Calculated properties

Crystal, Symmetry, Method, Volume [Å³ per atom]
Cs2PdSe8, I4_1/acd, r2SCAN+rVV10, 32.8
Mg5Pd6Sn, Cmmm, DFT (r2SCAN), 16.1
Ca2B5, C2/c, DFT (r2SCAN), 13.1
YSc8, I4/mmm, DFT (r2SCAN), 26.5